Within MACE-MPA-0+D3(BJ) (machine-learned potential), the calcium tin lead oxide Ca2SnPbO6 (Fm-3m, #225) is found to have a lowest zone-center optical phonon frequency (negative if imaginary) of -252.8 cm-1.
Within MACE-MPA-0 (machine-learned potential), TiSiO4 (I41md) is found to have a lowest zone-center optical phonon frequency (negative if imaginary) of 152.9 cm-1.
Mn2CoPd (P4/mmm) was studied in PBEsol, where its lowest zone-center optical phonon frequency (negative if imaginary) equals 161.3 cm-1.
Within PET-OMat-S+D3(BJ) (machine-learned potential), C2SiSn (P6_3mc, #186) (on the lattice of PbSiC2) is found to have a lowest zone-center optical phonon frequency (negative if imaginary) of 84.43 cm-1.
Within SevenNet-l3i5 (machine-learned potential), hexagonal-diamond germanium (P6_3/mmc, #194) (+3.6% biaxial strain in the (0001) plane, other dimensions held) is found to have a lowest zone-center optical phonon frequency (negative if imaginary) of 68.22 cm-1.
the iridium manganese oxide IrMnO4 (Cmmm, #65) was studied in PET-OMat-S (machine-learned potential) (remark: not the ground state), where its lowest zone-center optical phonon frequency (negative if imaginary) equals 125.2 cm-1.
the lithium zirconium tungsten oxide Li2ZrWO6 (R3, #146) was studied in PET-OMat-S+D3(BJ) (machine-learned potential), where its lowest zone-center optical phonon frequency (negative if imaginary) equals 152.2 cm-1.
the cadmium mercury zinc telluride CdHgZn3Te5 (Cm, #8) was studied in Stillinger-Weber (force field), where its lowest zone-center optical phonon frequency (negative if imaginary) equals 39.19 cm-1.
the strontium magnesium manganese oxide SrMgMn2O5 (Pmmm, #47) was studied in MACE-MPA-0 (machine-learned potential) (remark: not the ground state), where its lowest zone-center optical phonon frequency (negative if imaginary) equals -263.9 cm-1.
ZrNb7N8 (C2/m) was studied in PET-OMAD-S (machine-learned potential), where its lowest zone-center optical phonon frequency (negative if imaginary) equals 63.84 cm-1.
w-boron nitride was studied in PET-OMat-S (machine-learned potential), where its lowest zone-center optical phonon frequency (negative if imaginary) equals 457.3 cm-1.
Within bond-order (force field), the cadmium zinc telluride CdZnTe2 (P3m1, #156) (-1.5% biaxial strain in the (0001) plane) is found to have a lowest zone-center optical phonon frequency (negative if imaginary) of 61.57 cm-1.
Within r2SCAN, CoNiAl2 (P4/mmm) is found to have a lowest zone-center optical phonon frequency (negative if imaginary) of 192.6 cm-1.
the yttrium indium nitride YInN2 (R-3m, #166) was studied in MACE-MPA-0 (machine-learned potential), where its lowest zone-center optical phonon frequency (negative if imaginary) equals 90.14 cm-1.
Within MACE-MPA-0 (machine-learned potential), the potassium aluminum hafnium oxide KAlHf2O6 (Amm2, #38) is found to have a lowest zone-center optical phonon frequency (negative if imaginary) of 63.77 cm-1.
Within r2SCAN, Ba2NbTiO6 (P4/mmm) is found to have a lowest zone-center optical phonon frequency (negative if imaginary) of 102.3 cm-1.
Within PET-OMat-S (machine-learned potential), SrZn2Ag (P4/mmm) is found to have a lowest zone-center optical phonon frequency (negative if imaginary) of 78.85 cm-1.
Within GFN1-xTB (tight binding), rutile TiO2 (P42/mnm) (-1% biaxial strain in the (001) plane) is found to have a lowest zone-center optical phonon frequency (negative if imaginary) of -178.7 cm-1.
Within PBEsol, O6Si2Sn (C2/c, #15) (+0.5% biaxial strain in the (100) plane) is found to have a lowest zone-center optical phonon frequency (negative if imaginary) of 120.6 cm-1, a relative permittivity εr (electronic contribution, averaged over directions) of 3.100 and a directionally averaged long-wavelength refractive index of 1.761.
AgBrClNa (R3m, #160) (-0.75% biaxial strain in the (0001) plane) was studied in PBEsol, where its lowest zone-center optical phonon frequency (negative if imaginary) equals 74.62 cm-1 and its relative permittivity εr (electronic contribution, averaged over directions) equals 3.879.
Within PBE+D3(BJ), Al2MgS2Se2 (R-3m, #166) is found to have a lowest zone-center optical phonon frequency (negative if imaginary) of 41.27 cm-1, a relative permittivity εr (electronic contribution, averaged over directions) of 5.431, a directionally averaged long-wavelength refractive index of 2.330 and a birefringence (ne − no) of -0.080.
Within Stillinger-Weber (force field), STeZn2 (P-4m2, #115) (-2.25% biaxial strain in the (110) plane) is found to have a lowest zone-center optical phonon frequency (negative if imaginary) of 120.7 cm-1.
orthorhombic ruthenium diboride (+1% uniaxial strain along [001]) was studied in r2SCAN, where its lowest zone-center optical phonon frequency (negative if imaginary) equals 138.7 cm-1.
the lithium bismuth niobium oxide Li2BiNbO6 (R-3, #148) was studied in MACE-MPA-0 (machine-learned potential), where its lowest zone-center optical phonon frequency (negative if imaginary) equals 118.7 cm-1.